Computed values

Crystal, Symmetry, Case, Method, Result
Al3Ni5, Cmmm, +2% biaxial strain parallel to (100), DFT-HSE06, lowest zone-center optical phonon frequency (negative if imaginary) 114.2 cm^-1
ZnCd2Al3Bi3Te3, Cm, -, TASK, hole effective mass (harmonic mean over directions) 0.146 m_e